DFT results

LDA (VWN) gives Ru9Pt (space group P-6m2) a density of states within about 0.2 eV of the Fermi level of 0.868 states/eV per atom.

PBE gives InGaSbAs (space group P3m1) a density of states within about 0.2 eV of the Fermi level of 0.109 states/eV per atom.

r2SCAN+rVV10 gives SnMoS3Te (space group P3m1) a density of states within about 0.2 eV of the Fermi level of 0.389 states/eV per atom.

RPBE gives L12 Pt3Al (uniaxial strain ε = -1.5% along [110]) a density of states within about 0.2 eV of the Fermi level of 0.661 states/eV per atom and a mean Fermi velocity of 3.907 10⁵ m/s.

PBEsol predicts that BaAu2 (space group P6/mmm) (remark: doubtful) has a density of states within about 0.2 eV of the Fermi level of 0.315 states/eV per atom.

SCAN gives HfZrN2 (space group Pmmn) (+1% biaxial strain in the (001) plane) (remark: doubtful) a density of states within about 0.2 eV of the Fermi level of 0.264 states/eV per atom.

PBEsol gives BiRuAl2O6 (space group R3) (at p = 5 GPa) a density of states within about 0.2 eV of the Fermi level of 0.422 states/eV per atom, a spin polarisation near the Fermi level of -90.61 % and a largest spin moment on one atom of 0.739 μB.

LDA gives PtAlPb (space group Imma) a density of states within about 0.2 eV of the Fermi level of 0.251 states/eV per atom.

When Fe0.5Ni0.5 (alloy, Fm-3m) is measured, the ordered moment is 2.6 μB (for Fe, neutron diffraction and magnetometry). PBE gives tetrataenite (NiFe) a density of states within about 0.2 eV of the Fermi level of 0.636 states/eV per atom, a mean Fermi velocity of 4.658 10⁵ m/s, a spin polarisation near the Fermi level of -45.52 %, a largest spin moment on one atom of 2.630 μB, a Drude plasma energy (mean over directions) of 6.341 eV and a Drude plasma energy (in the basal plane) of 6.413 eV.

revPBE+D3 gives InAlO3 (space group Pm-3m) (cell parameters taken from LaAlO3) a density of states within about 0.2 eV of the Fermi level of 0.260 states/eV per atom.

r²SCAN predicts that Ag2Pb3 (space group P-3m1) (cell parameters taken from Ag2Sn3) has a density of states within about 0.2 eV of the Fermi level of 0.383 states/eV per atom.

revPBE predicts that beta-NiMn (uniaxial strain ε = -1.5% along [111]) has a density of states within about 0.2 eV of the Fermi level of 0.746 states/eV per atom, a mean Fermi velocity of 3.693 10⁵ m/s, a spin polarisation near the Fermi level of -52.88 %, a largest spin moment on one atom of 3.589 μB, an energy relative to the unstrained cell of 2.371 meV/atom and a uniaxial stress, positive in tension of -3.891 GPa.